DFT results

| Compound | Space group | System | Method | Remark | Result | observed |
|---|---|---|---|---|---|---|
| Y2CH2 | I-4m2 | - | rev-vdW-DF2 | - | conduction-band effective mass 1.57 m₀ | - |
| Mo3WTe8 | #25 | +2% biaxial strain parallel to (010) | HSE06@PBE | - | calculated band gap Eg 0.98 eV | - |
| baddeleyite (zirconium oxide) | - | -2% biaxial strain parallel to (001) | PET-OMat-S (machine-learned potential) | - | strain-induced change in total energy 10.66 meV/atom; average in-plane stress (σxx + σyy)/2 (tensile > 0) -7.241 GPa | - |
| TiHfSi | #216 | - | DFT (PBE) | - | E_form 0.52 eV per atom | - |
| CuSmYO4 | #107 | - | DFT (PBE) | - | calculated density 6.747 g/cm³; mean NN distance 2.133 angstrom; lattice constant a 3.900 angstrom; c lattice constant 11.87 angstrom; mean distance between the yttrium site and the 4 closest atoms 2.252 angstrom | - |
| Al2GaIn3N6 | #8 | +1.2% biaxial strain parallel to (001) | HSE06@PBE | - | calculated minimum vertical band gap 1.943 eV | - |
| BiGaSe2Te | - | sheet, on the lattice of BiSbSe2Te | DFT (PBE) | - | work function 5.76 eV | - |
| Ni3Co14YSr | #160 | - | DFT (PBE) | - | lattice constant a 8.392 angstrom; c lattice constant 12.04 angstrom | - |
| AlGaN2 | #156 | - | r2SCAN meta-GGA | - | calculated band gap Eg 2.92 eV | - |
| bcc molybdenum | - | +1.6% biaxial strain parallel to (001) | DFT (PBE) | - | density of states N(E) averaged over approximately EF ± 0.2 eV 0.638 states/eV per atom; average electron speed at the Fermi level 7.636 10⁵ m/s; strain-induced change in total energy 12.74 meV/atom; average in-plane stress (σxx + σyy)/2 (tensile > 0) 7.897 GPa | - |
| tritin tetranitride | #220 | - | DFT (PBE) | doubtful | direction-averaged hole mass mh (harmonic mean) 5.547 m₀ | - |
| GeSiC2 | #160 | ε_biax = +1% in the (11-20) plane, all other strains zero | PBE0@PBE | - | calculated band gap Eg 2.82 eV | - |
| Mo2Se3Te | P3m1 | +1.2% biaxial strain in the (0001) plane | PBE+D3(BJ) | - | V/N 21.2 Å³ per atom | - |
| TiZrPbSnO6 | #44 | - | DFT (PBEsol) | doubtful | conduction-band effective mass 0.90 m₀ | - |
| Cr3O | P-31c | +2.4% uniaxial strain along [0001] | DFT (PBEsol) | - | lattice constant a 4.495 angstrom; c lattice constant 9.118 angstrom; calculated density 7.159 g/cm³; mean NN distance 1.988 angstrom; minimum distance from O to its nearest neighbors 1.986 angstrom; distance from O to its farthest first-shell neighbor 2.002 angstrom | - |
| cubic HfO2 | Fm-3m | - | SevenNet-0 (machine-learned potential) | - | bulk modulus K 239 GPa | HfO2 (PbCl2 type, Pnma): bulk modulus = 340 GPa |